Simulation summary

| Compound | Space group | System | Method | Remark | Result |
|---|---|---|---|---|---|
| MoCoNi₂Si₅ | Imm2, no. 44 | (100)-oriented surface, t_film = 7.6 Å | SevenNet-0 (machine-learned potential) | - | surface energy 1.38 J/m2 |
| TaW₂Mo | Imm2, no. 44 | (010)-oriented surface, t_film = 9.0 Å | r²SCAN | doubtful | density of states within about 0.2 eV of the Fermi level 0.582 states/eV per atom |
| Ag4Zn5 | I4/mmm | - | PET-OMat-S (machine-learned potential) | - | lowest optical phonon at the zone centre (negative if imaginary) 72.73 cm⁻¹ |
| NbWMo | I4mm, no. 107 | (110)-oriented surface, t_film = 11.2 Å | HSE06 | - | calculated band gap 0.00 eV |